Relaxed structures from a DFT study of Au on Ga's site at the As core of the Frank partial of vacancy type in GaAs (F-43m)

They can include metastable forms and reference structures, such as a clean host or a free molecule. Learned potentials proposed many of the starting structures, and made any amorphous part.

The defect in the dipole's cell (As308AuGa307, charge +1, net moment 1 μB), relaxed in r2SCAN:
616
Lattice="21.3215 -21.2769 -1.8854 20.0624 21.2769 1.9412 0 0 16.0337" pbc="T T T"
As 23.978 -11.877 0.05
Ga 26.305 -11.055 0.024
As 26.301 -8.593 0.029
Ga 28.546 -7.618 0.001
As 33.095 -7.418 0.017
Ga 7.86 -6.655 0.05
Ga 35.293 -6.236 0.043
As 28.516 -5.208 0.019
Ga 24.011 -4.544 0.04
As 7.897 -4.187 0.044
Ga 30.556 -3.877 0.03
Ga 10.263 -3.666 -0.023
As 35.287 -3.717 0.046
Ga 3.345 -2.97 0.033
As 24.099 -2.108 0.04
Ga 29.542 -1.695 0.037
Ga 26.363 -1.223 0.02
As 3.481 -0.488 0.045
As 19.104 -18.336 0.095
Ga 21.49 -17.576 0.099
As 21.579 -15.114 0.075
Ga 23.937 -14.341 0.058
Ga 16.945 -14.093 0.081
As 17.003 -11.626 0.075
Ga 19.35 -10.943 0.068
Ga 12.433 -10.405 0.082
As 19.38 -8.491 0.067
As 12.447 -7.949 0.096
Ga 21.704 -7.751 0.054
Ga 14.814 -7.386 0.068
As 21.708 -5.305 0.056
As 14.844 -4.949 0.073
Ga 17.193 -4.328 0.075
Ga 37.643 -2.839 0.055
As 17.247 -1.906 0.097
Ga 19.565 -1.167 0.073
Ga 12.624 -0.72 0.108
As 37.71 -0.345 0.051
Ga 10.926 3.415 0.461
As 12.663 1.629 0.927
Au 9.231 7.592 1.803
As 9.671 10.033 1.827
Ga 29.741 -10.662 1.949
As 7.304 6.019 1.922
As 14.071 7.7 1.869
As 16.315 11.041 1.939
Ga 11.743 11.389 1.885
Ga 27.455 -14.344 1.996
As 27.514 -11.828 2.01
As 29.781 -8.181 2.01
Ga 25.158 -7.771 2.034
Ga 31.898 -6.781 2.026
As 25.153 -5.318 2.04
Ga 27.411 -4.386 2.021
As 31.892 -4.269 2.033
As 4.489 -3.849 2.041
Ga 34.057 -2.926 2.044
As 27.723 -1.954 2.027
As 34.065 -0.299 2.041
Ga 4.771 0.281 2.036
Ga 31.872 0.997 2.031
As 22.987 1.181 2.048
Ga 25.297 1.955 2.034
As 4.94 2.766 2.018
Ga 7.335 3.518 2.045
As 32.157 3.48 2.023
Ga 34.541 4.036 2.026
As 25.302 4.362 2.023
Ga 27.649 4.928 2.021
Ga 20.832 5.312 2.028
As 34.653 6.523 2.016
As 27.729 7.36 2.006
As 20.856 7.748 1.993
Ga 30.108 7.863 2.01
Ga 23.171 8.482 1.998
Ga 16.33 8.601 1.954
As 30.128 10.321 2.003
As 23.193 10.923 1.983
Ga 25.532 11.599 1.991
Ga 18.621 11.874 1.959
As 25.559 14.044 1.982
As 18.64 14.328 1.952
Ga 20.978 15.104 1.967
As 21.038 17.563 1.961
As 22.673 -18.409 2.109
Ga 17.937 -17.483 2.098
As 25.102 -15.158 2.07
As 18.061 -15.003 2.085
Ga 20.422 -14.271 2.081
As 20.483 -11.808 2.071
As 13.551 -11.332 2.076
Ga 22.822 -11.045 2.055
Ga 15.902 -10.709 2.08
As 22.845 -8.585 2.054
As 15.923 -8.255 2.084
As 8.959 -7.571 2.062
Ga 18.272 -7.617 2.074
Ga 11.308 -6.974 2.073
As 18.294 -5.178 2.08
As 11.318 -4.487 2.083
Ga 20.61 -4.45 2.064
Ga 13.723 -4.121 2.081
Ga 6.874 -3.2 2.058
As 20.686 -2.012 2.068
As 13.7 -1.713 2.099
Ga 22.996 -1.247 2.05
Ga 16.087 -1.075 2.083
As 7.131 -0.7 2.066
Ga 38.947 0.462 2.055
As 16.249 1.322 2.098
Ga 18.528 2.11 2.063
As 18.537 4.538 2.05
Ga 13.967 5.323 2.157
As 11.538 4.809 2.576
As 12.71 1.564 3.413
As 10.823 6.961 3.652
Ga 12.908 8.31 3.875
As 12.913 10.739 3.912
Ga 15.149 11.789 3.948
As 15.157 14.264 3.938
As 17.503 17.606 3.949
Ga 26.303 -11.058 4.013
As 26.296 -8.593 4.033
Ga 28.526 -7.591 4.004
As 33.079 -7.454 4.032
As 28.505 -5.189 4.025
Ga 24.015 -4.547 4.048
Ga 30.554 -3.874 4.031
As 35.281 -3.726 4.046
Ga 3.343 -2.971 4.041
Ga 29.539 -1.694 4.015
Ga 26.366 -1.229 4.045
As 3.482 -0.49 4.022
Ga 1.149 0.396 4.005
As 30.532 0.502 4.04
Ga 35.358 0.522 4.038
As 26.395 1.151 4.048
Ga 15.051 2.149 4.026
As 35.617 3.054 4.035
Ga 3.74 3.645 4.001
As 28.736 4.119 4.045
As 21.916 4.456 4.039
Ga 31.125 4.481 4.04
Ga 24.225 5.194 4.043
As 31.214 6.939 4.02
Ga 33.578 7.484 4.024
As 24.28 7.623 4.001
As 17.439 7.797 3.976
Ga 26.619 8.275 3.989
Ga 19.741 8.596 3.993
As 26.647 10.708 3.989
As 19.754 11.041 3.971
Ga 29.021 11.246 4.005
Ga 22.081 11.796 3.983
As 22.117 14.251 3.974
Ga 24.469 14.958 3.988
Ga 17.473 15.138 3.955
Ga 19.869 18.402 3.961
As 19.963 20.878 3.955
As 19.106 -18.337 4.107
Ga 21.492 -17.577 4.113
As 21.576 -15.114 4.09
Ga 23.931 -14.341 4.076
Ga 16.945 -14.098 4.088
As 23.978 -11.877 4.056
As 17.004 -11.63 4.082
Ga 19.351 -10.944 4.077
Ga 12.441 -10.39 4.066
As 19.382 -8.492 4.076
As 12.451 -7.934 4.054
Ga 21.708 -7.753 4.061
Ga 14.812 -7.359 4.094
Ga 7.861 -6.646 4.07
Ga 35.28 -6.251 4.05
As 21.712 -5.306 4.065
As 14.832 -4.914 4.112
Ga 17.186 -4.315 4.084
As 7.897 -4.174 4.082
Ga 37.638 -2.842 4.063
As 24.101 -2.112 4.056
As 17.236 -1.891 4.078
Ga 19.556 -1.158 4.061
Ga 12.679 -0.768 4.136
As 37.707 -0.346 4.057
As 19.55 1.273 4.097
Ga 21.857 2.023 4.051
As 8.535 2.595 4.08
As 15.164 4.537 4.093
Ga 17.435 5.371 4.051
Ga 10.261 -3.646 4.189
Ga 8.232 0.097 4.17
Ga 10.981 3.171 4.303
As 10.338 -1.22 4.827
Ga 28.61 1.829 4.801
Ga 9.54 7.339 5.772
As 9.609 9.887 5.816
Ga 29.714 -10.647 5.932
As 7.339 6.146 5.894
As 13.991 7.533 5.918
Ga 11.694 11.327 5.91
Ga 27.49 -14.305 6.041
As 27.495 -11.801 6.027
As 29.777 -8.173 5.991
Ga 25.16 -7.772 6.043
Ga 31.893 -6.765 6.025
Ga 27.414 -4.384 6.037
As 31.888 -4.255 6.038
As 27.743 -1.954 6.041
As 34.125 -0.328 6.05
Ga 4.655 0.337 6.041
Ga 31.932 0.876 6.041
Ga 25.218 1.914 6.041
As 4.942 2.819 6.01
As 32.155 3.416 6.032
Ga 7.354 3.61 6.038
Ga 34.528 4.027 6.038
As 25.341 4.343 6.03
Ga 27.673 5.062 6.027
Ga 20.814 5.302 6.043
As 34.651 6.515 6.03
As 27.717 7.459 6.013
As 20.865 7.742 5.992
Ga 30.112 7.884 6.018
Ga 16.256 8.528 5.973
Ga 23.178 8.485 6.001
As 30.138 10.338 6.012
As 23.196 10.925 5.989
As 16.293 10.989 5.958
Ga 25.54 11.584 5.999
Ga 18.602 11.849 5.973
As 25.564 14.036 5.995
As 18.63 14.311 5.963
Ga 20.97 15.095 5.975
As 21.036 17.557 5.968
As 22.691 -18.4 6.123
Ga 17.937 -17.481 6.108
As 25.135 -15.143 6.078
As 18.06 -15.001 6.095
Ga 20.42 -14.27 6.092
As 20.486 -11.806 6.08
As 13.542 -11.31 6.083
Ga 22.825 -11.042 6.063
Ga 15.9 -10.716 6.086
As 22.847 -8.583 6.064
As 15.923 -8.266 6.088
As 8.978 -7.574 6.07
Ga 18.269 -7.616 6.081
Ga 11.361 -7.088 6.085
As 25.156 -5.318 6.05
As 18.286 -5.178 6.086
As 11.407 -4.656 6.095
Ga 20.603 -4.453 6.07
Ga 13.732 -3.977 6.113
As 4.466 -3.852 6.051
Ga 6.829 -3.171 6.079
Ga 34.071 -2.939 6.05
As 20.652 -2.017 6.074
Ga 22.968 -1.258 6.058
Ga 16.19 -1.012 6.096
As 6.912 -0.64 6.106
Ga 38.955 0.46 6.065
As 22.935 1.17 6.054
As 16.035 1.393 6.145
Ga 18.378 2.126 6.085
As 18.509 4.55 6.072
Ga 13.908 5.087 6.099
As 13.834 -1.517 6.158
As 12.114 3.423 6.436
Ga 28.61 1.831 7.274
As 10.374 -1.173 7.356
As 10.708 6.88 7.818
Ga 12.836 8.227 7.913
As 12.881 10.683 7.922
Ga 15.12 11.773 7.949
As 15.145 14.256 7.946
Ga 26.297 -11.044 8.043
As 26.299 -8.586 8.048
Ga 28.543 -7.612 8.017
As 33.071 -7.434 8.036
As 28.515 -5.204 8.034
Ga 30.555 -3.874 8.045
Ga 10.276 -3.609 7.995
Ga 26.364 -1.227 8.037
Ga 8.325 0.211 7.979
Ga 1.157 0.405 8.043
As 30.53 0.504 8.039
As 26.395 1.154 8.033
As 35.619 3.052 8.042
Ga 3.766 3.659 8.016
As 28.736 4.125 8.014
As 21.919 4.456 8.044
Ga 31.125 4.483 8.02
Ga 24.227 5.194 8.017
As 31.214 6.941 8.021
Ga 33.574 7.499 8.028
As 24.28 7.623 8.009
As 17.461 7.797 7.971
Ga 26.619 8.274 8.033
Ga 19.758 8.596 7.985
As 26.647 10.707 8.014
As 19.761 11.04 7.978
Ga 29.018 11.247 8.015
Ga 22.086 11.797 7.99
As 22.116 14.251 7.982
Ga 24.464 14.956 7.993
Ga 17.467 15.136 7.962
As 17.503 17.607 7.956
Ga 19.875 18.407 7.97
As 19.988 20.884 7.967
As 19.109 -18.334 8.114
Ga 21.497 -17.572 8.12
As 21.586 -15.11 8.095
Ga 23.945 -14.335 8.083
Ga 16.945 -14.092 8.097
As 23.976 -11.872 8.068
As 17.006 -11.625 8.091
Ga 19.354 -10.94 8.084
Ga 12.435 -10.399 8.099
As 19.383 -8.489 8.083
As 12.449 -7.941 8.113
Ga 21.708 -7.751 8.07
Ga 14.81 -7.363 8.086
Ga 7.871 -6.638 8.068
Ga 35.277 -6.245 8.06
As 21.71 -5.304 8.072
As 14.835 -4.92 8.094
Ga 24.015 -4.547 8.056
Ga 17.185 -4.308 8.092
As 7.916 -4.165 8.06
As 35.28 -3.722 8.063
Ga 3.353 -2.952 8.056
Ga 37.639 -2.841 8.072
As 24.1 -2.111 8.056
As 17.229 -1.886 8.118
Ga 29.54 -1.694 8.051
Ga 19.55 -1.16 8.092
As 3.495 -0.466 8.073
Ga 12.673 -0.527 8.136
As 37.708 -0.346 8.07
Ga 35.358 0.522 8.063
As 19.552 1.272 8.06
Ga 21.857 2.023 8.058
As 8.575 2.832 8.063
As 15.123 4.545 8.138
Ga 17.402 5.372 8.084
Ga 10.688 4.384 8.165
Ga 14.932 2.148 8.258
As 12.556 1.827 8.915
Ga 9.463 7.614 9.757
As 14.116 7.689 9.911
As 9.529 10.063 9.869
Ga 11.688 11.359 9.912
Ga 29.688 -10.615 10.022
As 29.768 -8.152 10.04
Ga 31.895 -6.768 10.046
Ga 27.414 -4.391 10.042
As 27.725 -1.958 10.046
Ga 31.872 0.998 10.048
Ga 25.295 1.954 10.048
As 4.975 2.827 10.041
As 32.157 3.48 10.04
Ga 7.374 3.638 10.048
Ga 34.541 4.037 10.043
As 25.302 4.362 10.04
Ga 27.648 4.929 10.038
Ga 20.828 5.313 10.048
As 7.366 6.204 9.952
As 34.653 6.524 10.033
As 27.73 7.362 10.022
As 20.865 7.75 9.998
Ga 30.108 7.865 10.027
Ga 23.178 8.486 10.008
Ga 16.363 8.612 9.967
As 30.131 10.322 10.02
As 23.201 10.928 9.997
As 16.322 11.048 9.957
Ga 25.54 11.607 10.007
Ga 18.629 11.881 9.977
As 25.57 14.055 9.999
As 18.645 14.335 9.969
Ga 20.984 15.112 9.984
As 21.046 17.571 9.98
As 22.69 -18.401 10.13
Ga 17.937 -17.482 10.114
As 25.127 -15.144 10.092
As 18.061 -15.002 10.1
Ga 20.422 -14.27 10.097
Ga 27.474 -14.297 10.067
As 20.485 -11.806 10.089
As 27.483 -11.793 10.058
As 13.552 -11.331 10.091
Ga 22.824 -11.042 10.077
Ga 15.902 -10.705 10.093
As 22.847 -8.584 10.073
As 15.923 -8.25 10.095
Ga 25.16 -7.772 10.058
As 8.965 -7.566 10.076
Ga 18.271 -7.611 10.088
Ga 11.312 -6.96 10.086
As 25.155 -5.32 10.06
As 18.291 -5.171 10.093
As 11.322 -4.471 10.094
Ga 20.609 -4.447 10.079
As 31.889 -4.259 10.05
Ga 13.72 -4.063 10.101
As 4.508 -3.829 10.056
Ga 6.894 -3.162 10.062
Ga 34.056 -2.923 10.061
As 20.681 -2.009 10.082
As 13.675 -1.651 10.124
Ga 22.992 -1.247 10.065
Ga 16.067 -1.053 10.115
As 7.177 -0.642 10.06
As 34.065 -0.297 10.058
Ga 4.812 0.326 10.051
Ga 38.949 0.464 10.072
As 22.984 1.182 10.061
As 16.231 1.34 10.131
Ga 18.508 2.111 10.087
As 18.532 4.54 10.072
Ga 13.997 5.306 10.15
As 11.568 4.825 10.549
As 12.698 1.594 11.576
As 10.86 6.972 11.62
Ga 12.933 8.329 11.888
As 12.901 10.753 11.923
Ga 28.524 -7.589 12.043
As 33.078 -7.444 12.048
Ga 29.54 -1.693 12.033
As 3.498 -0.469 12.025
Ga 1.159 0.404 12.019
Ga 3.763 3.658 12.032
As 31.214 6.94 12.037
Ga 33.577 7.485 12.039
As 24.28 7.625 12.017
As 17.475 7.803 11.984
Ga 26.62 8.277 12.005
Ga 19.769 8.6 12.001
As 26.65 10.711 12.005
As 19.769 11.048 11.984
Ga 29.024 11.249 12.02
Ga 15.145 11.8 11.956
Ga 22.093 11.806 11.997
As 15.155 14.273 11.952
As 22.13 14.262 11.99
Ga 24.482 14.973 12.004
Ga 17.475 15.145 11.969
As 17.505 17.611 11.965
Ga 19.873 18.409 11.977
As 19.967 20.885 11.972
As 19.107 -18.336 12.122
Ga 21.493 -17.578 12.129
As 21.576 -15.115 12.103
Ga 23.93 -14.342 12.094
Ga 16.944 -14.098 12.102
As 23.972 -11.877 12.084
As 17.003 -11.63 12.095
Ga 26.295 -11.053 12.075
Ga 19.351 -10.943 12.092
Ga 12.441 -10.391 12.08
As 26.293 -8.589 12.066
As 19.382 -8.491 12.09
As 12.451 -7.936 12.065
Ga 21.707 -7.752 12.079
Ga 14.812 -7.358 12.104
Ga 7.86 -6.648 12.08
Ga 35.281 -6.246 12.068
As 21.712 -5.305 12.08
As 28.506 -5.188 12.056
As 14.833 -4.914 12.114
Ga 24.015 -4.546 12.066
Ga 17.186 -4.314 12.101
As 7.896 -4.176 12.085
Ga 30.555 -3.873 12.054
As 35.282 -3.722 12.063
Ga 3.355 -2.954 12.051
Ga 37.639 -2.84 12.079
As 24.101 -2.111 12.07
As 17.233 -1.891 12.095
Ga 19.553 -1.159 12.079
Ga 26.367 -1.23 12.06
As 37.708 -0.344 12.073
As 30.533 0.503 12.056
Ga 35.358 0.524 12.054
As 26.396 1.151 12.062
As 19.555 1.273 12.11
Ga 21.86 2.024 12.067
Ga 15.031 2.141 12.076
As 8.564 2.629 12.09
As 35.618 3.055 12.051
As 28.737 4.119 12.061
As 15.149 4.531 12.125
As 21.916 4.458 12.056
Ga 31.125 4.482 12.056
Ga 24.226 5.196 12.06
Ga 17.427 5.374 12.073
Ga 10.261 -3.658 12.199
Ga 12.671 -0.734 12.199
Ga 8.256 0.112 12.187
Ga 10.989 3.277 12.339
Ga 28.611 1.829 12.817
As 10.334 -1.24 12.853
Ga 9.612 7.358 13.772
As 9.611 9.897 13.833
As 7.391 6.145 13.926
As 14.105 7.652 13.91
Ga 11.693 11.341 13.929
Ga 29.742 -10.693 13.974
As 29.788 -8.194 14.023
Ga 31.894 -6.768 14.046
As 4.974 2.816 14.042
As 32.154 3.416 14.049
As 25.343 4.344 14.046
Ga 27.674 5.063 14.043
As 34.65 6.515 14.046
As 27.715 7.46 14.03
As 20.868 7.744 14.013
Ga 30.111 7.884 14.034
Ga 23.181 8.485 14.02
Ga 16.345 8.594 13.978
As 30.138 10.337 14.028
As 23.197 10.926 14.005
As 16.325 11.037 13.962
Ga 25.54 11.583 14.015
Ga 18.628 11.877 13.983
As 25.565 14.035 14.01
As 18.644 14.332 13.976
Ga 20.984 15.11 13.989
As 21.047 17.57 13.982
As 22.687 -18.409 14.136
Ga 17.934 -17.482 14.122
As 25.126 -15.157 14.088
As 18.058 -15.002 14.11
Ga 27.501 -14.355 14.071
Ga 20.417 -14.27 14.106
As 20.481 -11.806 14.097
As 27.513 -11.837 14.061
As 13.54 -11.311 14.098
Ga 22.818 -11.042 14.086
Ga 15.899 -10.72 14.1
As 22.844 -8.582 14.083
As 15.923 -8.272 14.098
Ga 25.156 -7.766 14.069
As 8.973 -7.579 14.084
Ga 18.269 -7.622 14.096
Ga 11.358 -7.104 14.098
As 25.154 -5.314 14.07
As 18.289 -5.185 14.098
As 11.407 -4.676 14.104
Ga 20.604 -4.456 14.085
Ga 27.412 -4.38 14.061
As 31.89 -4.256 14.058
Ga 13.739 -4.017 14.126
As 4.459 -3.862 14.062
Ga 6.822 -3.196 14.081
Ga 34.072 -2.938 14.068
As 20.657 -2.02 14.087
As 27.743 -1.951 14.061
Ga 22.972 -1.257 14.072
Ga 16.196 -1.031 14.124
As 6.897 -0.673 14.089
As 34.126 -0.328 14.066
Ga 4.654 0.335 14.06
Ga 38.956 0.461 14.079
Ga 31.932 0.877 14.057
As 22.94 1.171 14.068
Ga 25.222 1.915 14.056
Ga 18.404 2.125 14.104
Ga 7.405 3.604 14.056
Ga 34.527 4.027 14.054
As 18.508 4.549 14.09
Ga 14.014 5.252 14.134
Ga 20.815 5.304 14.06
As 13.843 -1.564 14.172
As 16.065 1.377 14.157
As 11.647 4.59 14.469
Ga 28.611 1.831 15.29
As 10.322 -1.236 15.376
As 10.835 6.692 15.726
Ga 12.817 8.229 15.854
As 12.905 10.689 15.92
Ga 8.242 0.103 16.011
Ga 3.761 3.646 16.032
As 28.736 4.125 16.031
Ga 31.126 4.483 16.037
Ga 24.23 5.194 16.033
As 31.214 6.941 16.037
Ga 33.573 7.498 16.044
As 24.276 7.623 16.03
As 17.463 7.8 15.999
Ga 19.76 8.594 16.011
As 26.643 10.704 16.031
As 19.76 11.04 15.994
Ga 29.015 11.243 16.031
Ga 15.134 11.778 15.955
Ga 22.083 11.794 16.007
As 22.112 14.247 15.998
As 15.153 14.262 15.959
Ga 24.46 14.948 16.007
Ga 17.473 15.14 15.976
As 17.506 17.61 15.972
Ga 19.878 18.408 15.984
As 19.989 20.885 15.977
Ga 1.15 0.397 16.057
As 30.531 0.503 16.056
Ga 35.358 0.521 16.08
As 26.396 1.157 16.051
As 19.569 1.265 16.077
Ga 21.87 2.022 16.076
As 8.547 2.626 16.105
As 35.617 3.051 16.058
As 21.923 4.455 16.058
Ga 17.404 5.372 16.1
Ga 26.616 8.272 16.051
Ga 15.015 2.169 16.243
As 15.104 4.559 16.173
